Simulation summary

We ran HSE06 on the lanthanum–vacancy complex (La(Hf)–Vac(O)) in ordered Hf0.5Zr0.5O2 (Pc, monoclinic) (polar orthorhombic, layer-by-layer Hf/Zr ordering on (001), defect charge -2, total spin 1/2, O site (nearest neighbors: 2 Hf + 1 Zr, avg. 2.11 Å), defect point group ≈ C1) and found that its N↑ − N↓ summed over all Hf atoms is 0.14 electrons, its N↑ − N↓ summed over all La atoms is 0.11 electrons, its N↑ − N↓ summed over all O atoms is 0.36 electrons and its N↑ − N↓ summed over all Zr atoms is 0.38 electrons.

We ran r²SCAN on HSE06 geometries on the niobium–vacancy complex (Nb(Hf)–Vac(O)) in monoclinic HfO2 (P21/c, monoclinic) (-2 charge state, spin-1/2, at the O site with 4 Hf neighbors at an average distance of 2.20 Å, near-C1 symmetry) and found that its N↑ − N↓ summed over all Hf atoms is 0.02 electrons, its N↑ − N↓ summed over all Nb atoms is 0.77 electrons and its N↑ − N↓ summed over all O atoms is 0.20 electrons.

We ran DD-PBE0 on HSE06 geometries on a vanadium dopant on a hafnium site in hafnon (HfO4Si) (defect charge -2, electron spin 3/2, point symmetry close to C_2v) and found that its N↑ − N↓ summed over all Hf atoms is 0.01 electrons, its N↑ − N↓ summed over all O atoms is 0.23 electrons, its N↑ − N↓ summed over all Si atoms is 0.02 electrons and its N↑ − N↓ summed over all V atoms is 2.73 electrons.